| compound | space group | method | result |
|---|---|---|---|
| C28H22Cl4O4 | P-1, #2 | r2SCAN+rVV10 | mean Bader charge (C) 0.12 e; mean Bader charge (H) 0.10 e; mean Bader charge (O) -1.21 e; mean Bader charge (Cl) -0.23 e |
| barium iron oxide BaFeO3 | P63/mmc, #194 | r2SCAN+U | nearest neighbours (Fe–O) 1.95 Å; nearest neighbours (Ba–O) 2.84 Å |
| Sb2CNH3F14 | P21/m, #11 | r2SCAN+rVV10 | distance to the next valence band 0.00 eV |
| potassium niobium oxide KNb8O14 | Pbam, #55 | r²SCAN | mean Bader basin volume (K) 16.9 Å³; mean Bader basin volume (Nb) 11.1 Å³; mean Bader basin volume (O) 12.8 Å³ |